Simulation summary

Ba5CuO(PO4)3 (P63/m) by HSE -> total magnetic moment per atom 0.00 μB per atom
CdZnO2 (R-3m) by HSE -> total magnetic moment per atom 0.00 μB per atom
rhombohedral Zr9In4C6 (#166) by r²SCAN -> total magnetic moment per atom 0.00 μB per atom
hexagonal Zr3O (#194) by r²SCAN -> total magnetic moment per atom 0.00 μB per atom
monoclinic HgPtS2 (#14) by r²SCAN -> total magnetic moment per atom 0.00 μB per atom
monoclinic Cu2TeS3 (#9) by r2SCAN+rVV10 -> total magnetic moment per atom 0.00 μB per atom
InNHCl (P21/c) by HSE06+D3 -> total magnetic moment per atom 0.00 μB per atom
tetragonal HgBeS2 (#122) by r²SCAN -> total magnetic moment per atom 0.00 μB per atom
LaAgO3 (Pbcm) by r²SCAN -> total magnetic moment per atom 0.00 μB per atom
rhombohedral SrCaHg2O4 (#166) by r²SCAN -> total magnetic moment per atom 0.00 μB per atom
orthorhombic NaPd7CdTlB2 (#51) by r²SCAN -> total magnetic moment per atom 0.00 μB per atom
monoclinic CaScHf3N5 (#12) by r²SCAN -> total magnetic moment per atom 0.00 μB per atom
tetragonal V8GaSi7As8 (#115) by r²SCAN -> total magnetic moment per atom 0.00 μB per atom
monoclinic Cu5Sc3In2O10 (#12) by r²SCAN -> total magnetic moment per atom 0.00 μB per atom
trigonal GaAlSeS2 (#158) by r2SCAN+rVV10 -> total magnetic moment per atom 0.00 μB per atom
CsZr8Si8Sb4Te4 (Cmmm) by r2SCAN+rVV10 -> total magnetic moment per atom 0.00 μB per atom